| Compound | System | Functional | Remark | Result |
|---|---|---|---|---|
| Cp adlayer on Si-terminated NiSi2(111) | surface cell area 1.54 nm² | rev-vdW-DF2 | not checked against measurements | adsorbate formation energy averaged over the layer, 0.7 nm⁻², with chemical potentials set by CH4(g) and H2(g) 5.20 eV; adsorbate formation energy averaged over the layer, 1.3 nm⁻², with chemical potentials set by CH4(g) and H2(g) 5.32 eV; adsorbate formation energy averaged over the layer, 2.0 nm⁻², with chemical potentials set by CH4(g) and H2(g) 5.35 eV; adsorbate formation energy averaged over the layer, 2.6 nm⁻², with chemical potentials set by CH4(g) and H2(g) 5.39 eV; adsorbate formation energy averaged over the layer, 3.9 nm⁻², with chemical potentials set by CH4(g) and H2(g) 5.45 eV; adsorbate formation energy averaged over the layer, 5.2 nm⁻², with chemical potentials set by CH4(g) and H2(g) 5.90 eV |
| an adlayer of atomic Ti on Si-terminated TiSi(210) (axes b < c < a) | 0.97 nm² cell | rev-vdW-DF2 | not checked against measurements; lies above a mixture of thinner and denser layers in rev-vdW-DF2; the program warned about an electronic state | average formation energy per adsorbate with respect to solid Ti, 6.2 adsorbates/nm² 0.62 eV; average formation energy per adsorbate with respect to solid Ti, 8.2 adsorbates/nm² 0.47 eV; average formation energy per adsorbate with respect to solid Ti, 10.3 adsorbates/nm² 0.39 eV; average formation energy per adsorbate with respect to solid Ti, 12.3 adsorbates/nm² 0.28 eV |
| platinum (111) surface with adsorbed CH2CHCH2 | surface cell area 1.29 nm² | optB88-vdW//rev-vdW-DF2 | - | adsorbate formation energy averaged over the layer, 0.8 nm⁻², with chemical potentials set by CH4(g) and H2(g) 1.67 eV; adsorbate formation energy averaged over the layer, 1.6 nm⁻², with chemical potentials set by CH4(g) and H2(g) 1.73 eV; adsorbate formation energy averaged over the layer, 2.3 nm⁻², with chemical potentials set by CH4(g) and H2(g) 1.78 eV; adsorbate formation energy averaged over the layer, 3.1 nm⁻², with chemical potentials set by CH4(g) and H2(g) 1.83 eV; adsorbate formation energy averaged over the layer, 3.9 nm⁻², with chemical potentials set by CH4(g) and H2(g) 1.99 eV; adsorbate formation energy averaged over the layer, 4.7 nm⁻², with chemical potentials set by CH4(g) and H2(g) 2.28 eV |
| an adlayer of acac on Al/Sc-terminated Al3Sc(111) | 1.16 nm² cell, acac: acetylacetonate | r²SCAN+rVV10//rev-vdW-DF2 | not checked against measurements; at best metastable in rev-vdW-DF2; a forced packing, past saturation | E_f/adsorbate (mean) at 5.2 per nm², gas references CH4, H2O and H2 5.32 eV |
| layer of C adatoms on NiSi(010) with Ni/Si termination (lattice constants b < a < c) | surface cell area 1.16 nm² | r²SCAN+rVV10//rev-vdW-DF2 | not checked against measurements; the surface itself rearranges; at best metastable in rev-vdW-DF2 | adsorbate formation energy averaged over the layer, 12.1 nm⁻², with chemical potentials set by CH4(g) and H2(g) 2.67 eV; adsorbate formation energy averaged over the layer, 13.9 nm⁻², with chemical potentials set by CH4(g) and H2(g) 2.83 eV |
| atomic O adlayer on Si-terminated Mo5Si3(110) | surface cell area 1.01 nm² | rev-vdW-DF2 | not checked against measurements; the surface itself rearranges | E_form per adsorbate (mean, 19.9 nm⁻², O2(g) reference) -3.39 eV |
| SiCl-covered Si-terminated HfSi(210) surface (cell axes b < c < a) | surface cell area 1.07 nm² | rev-vdW-DF2 | not checked against measurements | E_f/adsorbate (mean) at 0.9 per nm², gas references SiH4, HCl and H2 -1.39 eV; E_f/adsorbate (mean) at 3.7 per nm², gas references SiH4, HCl and H2 -1.44 eV; E_f/adsorbate (mean) at 4.7 per nm², gas references SiH4, HCl and H2 -1.41 eV; E_f/adsorbate (mean) at 6.5 per nm², gas references SiH4, HCl and H2 -1.35 eV; E_f/adsorbate (mean) at 9.4 per nm², gas references SiH4, HCl and H2 -1.15 eV; E_f/adsorbate (mean) at 11.2 per nm², gas references SiH4, HCl and H2 -0.92 eV |
| layer of atomically adsorbed oxygen on the Si termination of ZrSi2(021) (axis convention c < a < b) | surface cell area 0.92 nm² | rev-vdW-DF2 | not checked against measurements; the surface itself rearranges; lies above a mixture of thinner and denser layers in rev-vdW-DF2 | E_form per adsorbate (mean, 6.6 nm⁻², O2(g) reference) -3.75 eV; E_form per adsorbate (mean, 8.7 nm⁻², O2(g) reference) -3.70 eV; E_form per adsorbate (mean, 10.9 nm⁻², O2(g) reference) -3.73 eV; E_form per adsorbate (mean, 13.1 nm⁻², O2(g) reference) -3.76 eV |
| SiH on Si-terminated t-MoSi2(112) | surface cell area 1.24 nm² | RPBE//rev-vdW-DF2 | not checked against measurements; the surface itself rearranges; at best metastable in rev-vdW-DF2 | adsorbate formation energy averaged over the layer, 12.1 nm⁻², with chemical potentials set by SiH4(g) and H2(g) 0.21 eV; adsorbate formation energy averaged over the layer, 12.9 nm⁻², with chemical potentials set by SiH4(g) and H2(g) 0.24 eV |
| adlayer of MoCp on Mo(110) | surface cell area 1.75 nm² | rev-vdW-DF2 | not checked against measurements; lies above a mixture of thinner and denser layers in rev-vdW-DF2 | adlayer formation energy per adsorbate at 1.1/nm², with bulk Mo, gaseous CH4 and gaseous H2 as reference states 4.46 eV; adlayer formation energy per adsorbate at 2.3/nm², with bulk Mo, gaseous CH4 and gaseous H2 as reference states 4.50 eV |
| atomic F overlayer on the Si-Ti co-terminated (0001) face of Ti5Si3 | surface cell area 1.44 nm² | r²SCAN+rVV10//rev-vdW-DF2 | not checked against measurements; lies above a mixture of thinner and denser layers in rev-vdW-DF2; run without spin, with rev-vdW-DF2's change with spin added; the program warned about an electronic state | E_form per adsorbate (mean, 10.4 nm⁻², F2(g) reference) -4.31 eV |
| adlayer of CN on Si-terminated PtSi(011) (axes b < a < c) | surface cell area 1.58 nm² | rev-vdW-DF2 | not checked against measurements; the surface itself rearranges; lies above a mixture of thinner and denser layers in rev-vdW-DF2 | E_f/adsorbate (mean) at 7.6 per nm², gas references CH4, NH3 and H2 2.76 eV |